{"formula": "Ru", "sg": "P6_3/mmc, #194", "case": "S adatom on the (0001) surface, S in a mid-terrace fcc site, bound to 3 terrace Ru atoms, one S per 8.1 Å of step, close-packed A step (square microfacet), unreconstructed vicinal (01-19) surface, alternating A and B steps, mean terrace width 10.5 Å", "xc": "PBEsol", "remark": "not checked against measurements", "energy relative to its best terrace site [eV]": 0.13}
{"formula": "W", "sg": "Im-3m, #229", "case": "F adatom on the (110) surface, F bound to 2 terrace W midway between steps, F–F spacing 8.2 Å parallel to the steps, which run along [1-11] between 11.6 Å terraces on non-reconstructed vicinal (5 4 -1)", "xc": "PBEsol", "remark": "not checked against measurements", "energy relative to its best terrace site [eV]": 0.01}
{"formula": "Cu", "sg": "Fm-3m, #225", "case": "P adatom on the (111) surface, surface: vicinal (332) (unreconstructed), step: B (close-packed, triangular microfacet), terrace width: 11.7 Å, coverage: 1 P/7.6 Å of step, site: mid-terrace hcp hollow, coordination: 3 Cu_terrace", "xc": "PBEsol", "remark": "not checked against measurements", "energy relative to its best terrace site [eV]": 0.03}